Simulation summary

NbRuIrMo [Pmmm, orthorhombic]
functional: DFT (LDA)
volume per atom: 14.7 Å3/atom

Ga2Al4N5P [P3m1]
functional: optB88-vdW
near-Fermi-level density of states (DOS, window half-width ≈ 0.4 eV): 0.055 states/eV per atom